compound; system; method; remark; ⁶⁷Zn quadrupole coupling constant (C_Q) [MHz]
amorphous indium-zinc oxide (5:1 In:Zn); "Zn atom (bonded to 5 O; 2.90 Å from the defect) at interstitial H (charge -1; as H on metal; nearest metals In at 1.9 Å, In at 1.9 Å, Zn at 2.8 Å, Zn at 2.9 Å and In at 3.1 Å)"; HSE06 on r2SCAN geometries; "such values missed their lab check; a learned potential made the glass; usually not the lowest form at this charge; includes a lasting rearrangement of the glass"; -21.7